Calculations on an interstitial tungsten atom (Wᵢ) in tetragonal TiPbO₃ [P4mm] with r²SCAN (remark: the guest may have taken a host atom's site; this charge state isn't settled) yield a W–O nearest-neighbour bond length for charge +6 of 1.77 Å, a W–O nearest-neighbour bond length for charge +5 of 1.77 Å and a W–O nearest-neighbour bond length for charge +3 of 1.77 Å.

With r²SCAN, we obtain for a tungsten dopant on a zirconium site (W_Zr) in ordered Hf₀.₅Zr₀.₅O₂ [P1̄] (alloy with an ordered atomic arrangement) a W–O nearest-neighbour bond length for charge +2 of 1.87 Å, an off-centre displacement of the W atom at charge +2 of 0.03 Å, a W–O nearest-neighbour bond length for charge -1 of 2.04 Å and an off-centre displacement of the W atom at charge -1 of 0.10 Å.

Calculations on a tungsten dopant on a zirconium site (W_Zr) in polar orthorhombic ZrO₂ with DD-RSH-CAM yield a W–O nearest-neighbour bond length for charge +2 of 1.79 Å, an off-centre displacement of the W atom at charge +2 of 0.04 Å, a W–O nearest-neighbour bond length for charge +1 of 1.92 Å, an off-centre displacement of the W atom at charge +1 of 0.04 Å, a W–O nearest-neighbour bond length for charge 0 of 2.02 Å and an off-centre displacement of the W atom at charge 0 of 0.06 Å.

With r²SCAN, we obtain for an interstitial tungsten atom (Wᵢ) in hafnium oxide (HfO₂) [Pca2₁] a W–O nearest-neighbour bond length for charge +6 of 1.84 Å, a W–O nearest-neighbour bond length for charge +5 of 1.86 Å, a W–O nearest-neighbour bond length for charge +4 of 1.93 Å, a W–O nearest-neighbour bond length for charge +3 of 2.02 Å, a W–O nearest-neighbour bond length for charge +2 of 2.04 Å and a W–O nearest-neighbour bond length for charge +1 of 2.08 Å.